1. ScCrO3 (space group Pnma), (001) surface, 10.0 Å film: HISS (remark: not the ground state) electron affinity 2.3 eV